r²SCAN+D3(BJ) gives a nanosheet of C₂N₂H₅Cl (Cmc2₁) (3 layers) (remark: doubtful) an electron affinity of 3.72 eV.
HISS gives a (110) film of Cs2LiFeCl6 (about 14 Å thick, with F for the outermost Cl) an electron affinity of 4.24 eV.
mTASK gives the (010) surface of SrS2 (C2/c) (11.2 Å film) an electron affinity of 1.89 eV.
sX-LDA predicts that the AgIBr₂ (1 0 0) surface (C2/m) (7.4 Å film) has an electron affinity of 5.10 eV.
PBEsol+U+SOC predicts that the VBa₂O₄ (0 0 1) surface (I4/mmm) (19.9 Å film) has an electron affinity of 0.90 eV.
HISS predicts that the NiFeHfSi₂ (1 0 0) surface (I4̄m2) (3.7 Å film) (remark: doubtful) has an electron affinity of 3.97 eV.
DFT (PBEsol) gives the ordered CdS₀.₇₅Te₀.₂₅ (0 1 0) surface (Cm) (6.4 Å film) an electron affinity of 3.96 eV.
DFT (PBEsol) predicts that the (100) surface of Cu2InAlS2Se2 (C2) (5.5 Å film) has an electron affinity of 3.73 eV.
r²SCAN+D4 gives the ordered Mg₀.₂Cd₀.₄Hg₀.₄Te (112̄0) surface (R3m) (9.2 Å film) an electron affinity of 3.96 eV.
hybrid DFT (HSE06) gives the CsBC₂F₈ (0 1 0) surface (P2₁/m) (7.5 Å film) an electron affinity of 1.03 eV.
vdW-DF3-opt1 gives a sheet of In2PbF4 (I4/mmm) (2 layers) an electron affinity of 3.45 eV.
HSEsol gives the (001) surface of Ga4SiO8 (C2/m) (15.1 Å film) an electron affinity of 4.95 eV.
HSE12s gives the CuKTe (112̄0) surface (P6₃/mmc) (4.4 Å film) an electron affinity of 1.89 eV.
HISS predicts that a nanosheet of TiZr₂S₆ (C2/m) (1 layer) has an electron affinity of 5.33 eV.
DFT (PBEsol) gives the SnZrO₄ (1 0 0) surface (I4̄m2) (7.9 Å film) an electron affinity of 4.25 eV.
DFT (r2SCAN) gives the ordered Ge₀.₆Si₀.₄ (0 0 1) surface (I4₁/amd) (7.0 Å film, hydrogen-capped) an electron affinity of 3.19 eV.